crystal  symmetry  functional  volume [Å³/atom]
NiAu4Sn10  R-3m  MACE-MPA-0 (machine-learned potential)  25.2
Zn2SbPI2  Pm  rev-vdW-DF2  30.7
monoclinic Ca2PbSnO6  #14  PBEsol  13.0
tetragonal ZrInSn2  #123  MACE-MPA-0 (machine-learned potential)  23.9
AuCuGa2O4  P-6m2  PBEsol  11.4
tetragonal BaCaZn  #129  r2SCAN  36.3
AuAg4Sn  Amm2  r2SCAN  18.5
rhombohedral La3YZn3Ga  #160  PBEsol  24.3
cubic FrK2As  #225  r2SCAN  36.7
monoclinic Co2PdNiGe8  #5  PET-OMat-S (machine-learned potential)  15.6
orthorhombic Mo4CdGeC2  #38  PET-MAD-S 1.6 (machine-learned potential)  14.0
hexagonal GaAl2As3  #186  PBEsol  22.8
monoclinic Fe13Si2  #12  SevenNet-l3i5 (machine-learned potential)  11.3
cubic Nb8TaAl3Mo4  #221  PET-OMat-S (machine-learned potential)  17.2
tetragonal Sb2Ga2O4SeS  #107  MACE-MPA-0 (machine-learned potential)  16.5
monoclinic Pd4TeSe3I8  #8  r2SCAN+D3(BJ)  29.1
trigonal BaMgAsH  #156  PET-MAD-S 1.6 (machine-learned potential)  22.6
orthorhombic Sc3Pt2Al  #71  PBEsol  18.5
FrSnTe3  P-1  r2SCAN  45.8
orthorhombic TiNb2C  #31  r2SCAN  14.8
orthorhombic Fe2Pt6Ni  #69  r2SCAN  14.2
Eu2Mg4SiGe3  Amm2  r2SCAN  22.0
orthorhombic GaSc2N3  #44  PET-OMat-S (machine-learned potential)  13.7
tetragonal Y5SnS4  #87  PBEsol  22.1